First-principles data

- orthorhombic ordered Cd0.5Mg0.5S [#31], uniaxially strained by -2.4% along [001]: r2SCAN+D3(BJ)-ATM computed band gap 2.58 eV
- trigonal AgBa2 [#164]: DFT (r2SCAN) computed band gap 0.00 eV
- trigonal Zn5MgS3Se3 [#156]: hybrid DFT (HSE06) computed band gap 2.74 eV
- orthorhombic Ca2AsF [#59]: hybrid DFT (HSE06) computed band gap 1.76 eV
- rhombohedral ordered CdS0.6Te0.4 [#160]: HISS+SOC computed band gap 0.66 eV [expt.: CdS0.6Te0.4 (alloy): optical gap 1.54 eV (film, direct allowed transition, Tauc plot)]
- ScZrCu2Ga2 [P-6m2], on the lattice of YZrCu2Ga2: hybrid DFT (HSE06) computed band gap 0.00 eV
- KRb2Cu3P2 [R-3m]: N12 computed band gap 1.51 eV
- CsInCl2 [R-3m]: DFT (LDA) computed band gap 2.30 eV
- monoclinic VMgI3Br [#12]: GW (G0W0@r2SCAN) computed band gap 3.31 eV
- rhombohedral ordered Ga1.5Al0.5NAs [#160], with the lattice vectors of Ga3AlN2P2: hybrid DFT (HSE06) computed band gap 0.00 eV
- tetragonal ordered Rb0.5K0.5AuC2 [#115]: hybrid DFT (HSE06) computed band gap 2.98 eV
- InAlSb2 [P-4m2], -1.6% biaxial strain in the (001) plane: hybrid DFT (HSE06) computed band gap 1.20 eV